Calculated properties

At the HISS level, an N dangling bond (backed by two Si) with O in place of the N near the interface of nitrided SiO2 on Si(001) (2.0 Å into the amorphous SiO2 from interface 2) (remark: one site in one model; shallow levels aren't counted) shows a most stable charge state over the full Si bandgap of 0.00 e.